First-principles data

Hf2TiVO8 [Pmmm], neutral Hf vacancy (site 2 of 2), 36-atom cell
functional: r²SCAN
mean outward relaxation of the nearest neighbours around the defect: 0.237 angstrom
greatest distance moved by any host atom: 0.280 angstrom

Ti4GaSiC2 [P-6m2, No. 187], neutral titanium-on-gallium antisite, cell size N_atoms = 32
functional: r²SCAN
mean outward relaxation of the nearest neighbours around the defect: 0.011 angstrom
greatest distance moved by any host atom: 0.068 angstrom

MoRu4Co3 [Cmm2, No. 35], neutral missing cobalt atom (site 2 of 2), cell size N_atoms = 32
functional: GGA-PBEsol
mean outward relaxation of the nearest neighbours around the defect: 0.002 angstrom
greatest distance moved by any host atom: 0.059 angstrom

ZrCuGa [Imm2, No. 44], neutral missing zirconium atom (site 2 of 2), cell size N_atoms = 24
functional: r²SCAN
mean outward relaxation of the nearest neighbours around the defect: -0.004 angstrom
greatest distance moved by any host atom: 0.089 angstrom